CaO, bismuth-on-calcium substitution, 1/16 substitution by r²SCAN+D3(BJ)-ATM → total magnetization of the cell 1 Bohr magnetons, max. atomic spin moment m_s 0.225 Bohr magnetons